DFT-PBEsol run on zinc-blende gallium(III) phosphide, In_i diffusion, path: the lowest for long-range travel, charge +1 (remark: a rival form or path lies close; not checked against measurements) finished: lowest principal value of the saddle's elastic dipole less the ground state's orientation average (positive if it expands the crystal) = -4.4 eV, middle principal value of the saddle's elastic dipole less the ground state's orientation average (positive if it expands the crystal) = -2.9 eV, highest principal value of the saddle's elastic dipole less the ground state's orientation average (positive if it expands the crystal) = 5.6 eV
RPBE run on Nb (Im-3m), In migration by the vacancy mechanism, path: the lowest for long-range travel, on Nb's site, paired with a vacancy of Nb (remark: a rival form or path lies close; the same calculation in PBEsol missed its lab check) finished: lowest principal value of the saddle's elastic dipole less the ground state's orientation average (positive if it expands the crystal) = -3.9 eV, middle principal value of the saddle's elastic dipole less the ground state's orientation average (positive if it expands the crystal) = 2.1 eV, highest principal value of the saddle's elastic dipole less the ground state's orientation average (positive if it expands the crystal) = 2.2 eV
DFT-r2SCAN run on zinc-blende InP (F-43m), C migration by the interstitial mechanism, path: the lowest for long-range travel, charge +2 (remark: a rival form or path lies close; this method missed its lab check) finished: lowest principal value of the saddle's elastic dipole less the ground state's orientation average (positive if it expands the crystal) = -8.0 eV, middle principal value of the saddle's elastic dipole less the ground state's orientation average (positive if it expands the crystal) = -0.3 eV, highest principal value of the saddle's elastic dipole less the ground state's orientation average (positive if it expands the crystal) = 4.3 eV
DFT-r2SCAN run on CuAu-I ordered InGaAs2 (P-4m2), Se migration by the vacancy mechanism, an ordered alloy, path: the lowest for long-range travel within one plane, on As's site, paired with a vacancy of As, charge +2 (remark: the pair may not be bound; a rival form or path lies close; not checked against measurements) finished: lowest principal value of the saddle's elastic dipole less the ground state's orientation average (positive if it expands the crystal) = -2.0 eV, middle principal value of the saddle's elastic dipole less the ground state's orientation average (positive if it expands the crystal) = -0.5 eV, highest principal value of the saddle's elastic dipole less the ground state's orientation average (positive if it expands the crystal) = 13.9 eV